Crystal & Space group & System & Theory & Remark & E$_{vac}$ − E$_F$ [eV] \\
\hline
(10$\bar{1}$0)-oriented Y$_6$FeSn$_2$ surface & P$\bar{6}$2m & 13.9 Å thin film & r²SCAN & doubtful & 3.20 \\
(11$\bar{2}$0)-oriented MnPtAl surface & P6$_3$/mmc & 8.6 Å thin film & GGA-PBEsol & - & 4.85 \\
(110)-oriented ScPt$_2$In surface & Fm$\bar{3}$m & 9.2 Å thin film & r²SCAN & doubtful & 4.14 \\
(100)-oriented BaRhPdSb$_2$ surface & P4/nmm & 9.4 Å thin film & r2SCAN+D3(BJ)+SOC & - & 3.81 \\
(110)-oriented MgInBi surface & F$\bar{4}$3m & 5.0 Å thin film & GGA-PBEsol & doubtful & 3.74 \\
(110)-oriented AgSnBi surface & I4mm & 11.9 Å thin film & HISS & - & 4.22 \\
(100)-oriented Nb$_2$NiGe$_2$ surface & C2/m & 8.6 Å thin film & r²SCAN & - & 4.28 \\
(001)-oriented Pd$_5$AuIn$_6$ surface & P2/m & 20.9 Å thin film & GGA-PBEsol & - & 4.57 \\
(111)-oriented NiCd$_3$ surface & Pm$\bar{3}$m & 9.5 Å thin film & BLYP & - & 3.66 \\
(11$\bar{2}$0)-oriented La$_2$Pt$_3$NiIn$_2$ surface & P3m1 & 4.6 Å thin film & GGA-PBEsol & - & 3.42 \\
(110)-oriented Zr$_3$TaSi$_2$ surface & Fmm2 & 6.8 Å thin film & HSE06 & - & 3.34 \\
(110)-oriented CoPt$_2$ surface & I4/mmm & 3.8 Å thin film & GAM & - & 5.09 \\
TaPt$_2$SSe$_5$ & Cm & two-dimensional crystal, 2-layer slab & LDA & doubtful & 4.65 \\
(010)-oriented Y$_4$Co$_4$Ga surface & C2/m & 6.0 Å thin film & HSE06 & doubtful & 3.43 \\
BaPdGeSi2 & I4mm & (100) surface, 4.4 Å film & HSE12s & - & 3.54 \\
(100)-oriented ZrIrSi surface & Pnma & 9.8 Å thin film & vdW-DF2 & - & 4.62 \\